First-principles data

formula & space group & system & theory & remark & result & expt. \\
\hline
InGe₇F₃₂ & I4̄3m, #217 & - & optB86b-vdW & the magnetic order is undecided & net magnetic moment μ 0.03 μB per atom & - \\
intermetallic HfRhCu₂ & F4̄3m, #216 & - & r2SCAN+rVV10 & - & net magnetic moment μ 0.00 μB per atom & - \\
HfMnPt6 & Fm-3m & - & r2SCAN & - & computed band gap 0.00 eV & - \\
spinel magnesium scandium sulfide & - & Vac_S×, S-rich & r2SCAN+rVV10 & - & energy of formation 4.71 eV & - \\
intermetallic Ni₃RhGa₄ & R3, #146 & (112̄3)-oriented surface, without spin polarization & r2SCAN & - & surface energy σ 1.56 J/m² & - \\
ordered GeSe₀.₈S₀.₂ & C2/m, #12 & - & r2SCAN & - & bulk modulus K 63 GPa & - \\
hafnium zirconium nitride Hf₆Zr₃N & Cmc2₁, #36 & (061)-oriented surface & r2SCAN & - & surface energy σ 1.97 J/m² & - \\
cassiterite (stannic oxide) & - & gap: G0W0, wavelength: 589, thickness: 500 & G0W0 from r2SCAN & - & computed G0W0 band gap to which the spectrum is shifted 3.31 eV & band gap 3.5 eV (n-type electrode) \\
intermetallic CaAg₈Zn₄ & I4/mmm, #139 & Vac_Ca× & PBEsol & - & vacancy-induced change in total magnetic moment 0.00 μ_B & - \\
CrPd5PtTe2 & I4mm & - & r2SCAN & - & V/N 18.2 A^3/atom & - \\
intermetallic Zr₃CoGa₃ & C2/m, #12 & - & r2SCAN & - & net magnetic moment μ 0.00 μB per atom & - \\
intermetallic Ta₆ReAu & Pm3̄, #200 & - & r2SCAN+rVV10 & - & modulus of rigidity 116 GPa; elastic modulus (E) 300 GPa & - \\
CuInSeS & I2₁2₁2₁, #24 & - & r2SCAN+rVV10 & - & bulk modulus K 71 GPa & - \\
B2 RhBe & - & (110)-oriented surface & r2SCAN & - & vacuum work function 4.89 eV & - \\
wurtzite ZnTe & P63mc & - & DD-r2SCANH with spin-orbit coupling & - & DD-r2SCANH minimum direct gap minus fundamental gap 0.00 eV & - \\
calcium nickel hafnium oxide Ca₂₃NiHf₄O₃₂ & Cmmm, #65 & - & r2SCAN & - & V/N 14.2 A^3/atom & - \\
Nowotny phase Nb₅Si₃N & - & - & r2SCAN & - & net magnetic moment μ 0.00 μB per atom & - \\
C15 GdNi₂ & - & (111)-oriented surface & r2SCAN & - & surface energy σ 1.55 J/m² & - \\
yttrium indium telluride Y₅InTe₄ & Immm, #71 & - & r2SCAN+rVV10 & - & E_f -1.38 eV atom⁻¹ & - \\
scandium nickel carbide ScNiC₂ & P4/nmm, #129 & - & r2SCAN & - & bulk modulus K 197 GPa & - \\
intermetallic Ca₃CuAg & Pmc2₁, #26 & - & r2SCAN+rVV10 & - & V/N 27.1 A^3/atom & - \\
nickel iridium antimonide NiIrSb₆ & C2/m, #12 & (100)-oriented surface, without spin polarization & r2SCAN+rVV10 & - & surface energy σ 0.87 J/m² & - \\
cubic pyrochlore lead pyrotantalate & - & - & r2SCAN & - & net magnetic moment μ 0.00 μB per atom & - \\
orthorhombic magnesium germanium nitride & Pna2₁, #33 & - & the study of doping limits (r2SCAN, against HSE06's band edges) & - & EF − EV at the p-type doping limit 1.15 eV; depth of the n-type pinning level below the bottom of the conduction band 0.73 eV & - \\
NiGeO3 & R-3 & ion: Cu, by: interstitial, directions: 1 & HSE06 (on a learned potential's structures, which DFT didn't relax again where its forces were small, with any size correction from that potential's own relaxations, and in HSE06's lattice) & - & HSE06 migration barrier of interstitial Cu along the lowest-energy path 1.383 eV & - \\
platinum(IV) sulfide & P3̄m1, #164 & Znᵢ & r2SCAN+rVV10, against HSE06's band edges & relaxed again to a c axis 8% longer than its try's & donor ionisation energy (EC − ED) 0.14 eV; ionisation energy of the defect's deepest level with respect to the closer band edge 0.14 eV & - \\
KV3O7 & Pmmn & element: O & r2SCAN+U & - & energy to create one oxygen vacancy on a crystal facet 3.78 eV & - \\
platinum zinc silicide Pt₅ZnSi & P4/mmm, #123 & (111)-oriented surface & r2SCAN & - & vacuum work function 5.14 eV & - \\
Ca₄ZrTi₃Ge₄O₂₀ & P1̄, #2 & - & HSE06 & - & computed band gap with SOC 4.64 eV & - \\
strontium aluminum nitride Sr₃Al₂N₄ & Pnna, #52 & - & r2SCAN+rVV10 & - & bulk modulus K 97 GPa & - \\
MgPtO3 & R-3 & (11-20) surface & r2SCAN & - & semilocal ionisation potential IP = E_vac − EV 7.06 eV; semilocal EA 4.55 eV & - \\
Ba4Nb14O23 & Cmmm & interstitial H & r2SCAN & - & binding energy of a single interstitial H atom 0.49 eV; volume occupied by a single inserted H atom 2.1 Å3; change in total magnetic moment of the cell on adding one H atom 1.02 μ_B & - \\